Calculated properties

a Si dangling bond (backed by one Ge, one O and one Si) near the interface of HfO2/SiO2 on Si0.5Ge0.5(001) strained to Si, 0.4 Å into the Si0.5Ge0.5 from interface 4, the lower (001) face of Si0.5Ge0.5 against SiO2, total charge 0, reaction: Si-H + HF → Si-F + H2 by r²SCAN + harmonic transition-state theory (remark: one path at one site in one model; only H's modes are counted; no tunnelling; not checked against measurements) -> kinetic isotope effect on the forward rate, hydrogen over deuterium (at 125 °C) 3.3, kinetic isotope effect on the forward rate, hydrogen over deuterium (at 400 °C) 2.2, kinetic isotope effect on the reverse rate, hydrogen over deuterium (at 125 °C) 2.0, kinetic isotope effect on the reverse rate, hydrogen over deuterium (at 400 °C) 1.9